Computed values

1. YPt9Ga2 (P4/mmm, No. 123), neutral platinum-site vacancy (site 1 of 4), 24-atom supercell, referenced to the pure elements: HSE06 (remark: doubtful: it includes the strain energy of another functional's geometry) ΔEf 1.8 eV
2. CaPtAs (P-6m2), neutral Pt-on-As antisite, 24-atom cell, from the pure elements: r²SCAN ΔEf 1.7 eV
3. Ca5P3H (P6_3/mcm, No. 193), neutral calcium interstitial, 36-atom supercell, referenced to the pure elements: r2SCAN+rVV10 ΔEf 3.2 eV
4. Pt3SeS3Te2 (P3m1, No. 156), neutral tellurium-site vacancy (site 2 of 2), 36-atom supercell, referenced to the pure elements: r²SCAN (remark: doubtful: it includes the strain energy of another functional's geometry) ΔEf 1.4 eV
5. MgGaSnN3 (Cc, No. 9), neutral tin-site vacancy, 36-atom supercell, referenced to the pure elements: LDA (remark: doubtful: it includes the strain energy of another functional's geometry) ΔEf 8.5 eV
6. Ba3SrMg8 (P3m1, No. 156), neutral strontium antisite on the barium site (next to 1 Ba, 12 Mg and 3 Sr), 36-atom supercell, referenced to the pure elements: PET-OMat-S (machine-learned potential) ΔEf 0.0 eV
7. NbAgIn2 (P4/mmm, No. 123), neutral niobium interstitial, 32-atom supercell, referenced to the pure elements: GGA-PBEsol ΔEf 4.6 eV
8. KAlC2O6 (R-3), neutral Al vacancy, 40-atom cell, from the pure elements: N12 ΔEf 12.3 eV
9. MoCuAl2 (P4/mmm), neutral Mo vacancy, 32-atom cell, from the pure elements: r²SCAN ΔEf 0.4 eV
10. InAl5P6 (C222), neutral Al vacancy (site 2 of 3), 24-atom cell, from the pure elements: SevenNet-l3i5+D3(BJ) (machine-learned potential) (remark: doubtful: the cell, or its vacuum, may be too small for this result) ΔEf 3.7 eV
11. Cd3Hg2Zn3S8 (P3m1, No. 156), neutral sulfur-site vacancy (site 3 of 8), 48-atom supercell, referenced to the pure elements: WC (remark: doubtful: it includes the strain energy of another functional's geometry) ΔEf 1.3 eV
12. NiCu2 (P-3m1, No. 164), neutral copper antisite on the nickel site, supercell of 27 atoms, under copper-rich conditions: PET-OMat-S (machine-learned potential) ΔEf 0.0 eV
13. Zn7S6Te (R3m, No. 160), neutral sulfur-site vacancy (site 3 of 6), 42-atom supercell, referenced to the pure elements: HSE06 (remark: doubtful: it includes the strain energy of another functional's geometry) ΔEf 4.0 eV
14. MgAu8Ga2 (P-1, No. 2), neutral magnesium antisite on the gallium site, 33-atom supercell, referenced to the pure elements: r²SCAN ΔEf -1.1 eV
15. Y2IrPt3Al4 (P-4m2), neutral Pt-on-Ir antisite, 40-atom cell, from the pure elements: PET-OMAD-S (machine-learned potential) ΔEf -0.5 eV
16. SnGe4S2Te3 (Cm, No. 8), neutral sulfur antisite on the germanium site (site 1 of 4), 30-atom supercell, referenced to the pure elements: r²SCAN ΔEf 1.1 eV